Simulation summary

formula; space group; theory; V/N [Å³ per atom]
Cu4AgNi3; #25; DFT (r2SCAN); 11.8